Computed values

Crystal & Symmetry & Case & Theory & Remark & Result \\
\hline
SrAuCuGe2 & I-4m2 & - & r2SCAN & - & formation energy -0.5 eV/atom \\
Au$_{8}$CuTi & C2/m & - & PBEsol & - & formation energy -0.2 eV/atom \\
PdAl2 & Fm-3m & Pt substituting for Pd, 12.5% Pt & r2SCAN & - & lattice constant a 5.903 Å; mean distance from the doped site to its 8 nearest neighbours 2.551 Å; change in volume per atom 0.033 % \\
Co$_{5}$IrSc$_{6}$ & Cmmm & - & BEEF-vdW & - & density of states within about 0.4 eV of the Fermi level 0.501 states/eV per atom; spin polarisation near the Fermi level 15.20 %; largest spin moment on one atom 0.557 μB \\
YSi$_{2}$ (yttrium disilicide) & P6/mmm & Sb dopant on an Y site, 1-in-8 replacement & LDA & - & density of states within about 0.4 eV of the Fermi level 0.537 states/eV per atom \\
CuK$_{4}$RbSb$_{2}$ & R$\bar{3}$m & (11$\bar{2}$0) slab, 11.8-Å-thick slab & r2SCAN+D4 & - & ionization energy 2.5 eV \\
AuNSr$_{2}$ & R$\bar{3}$m & (11$\bar{2}$0) slab, 7.6-Å-thick slab & vdW-DF2 & doubtful: it includes the strain energy of another functional's geometry & surface energy 0.7 J/m2 \\
monoclinic GaTe & C2/m & sheet, 1 layer & PBE0@PBE & - & electron affinity 2.9 eV \\